Computed values

[r²SCAN] NiPtSi2 (P21/m), neutral Si vacancy, site 2e at 0.16 0.25 0.92, Si-rich: formation enthalpy = 1.05 eV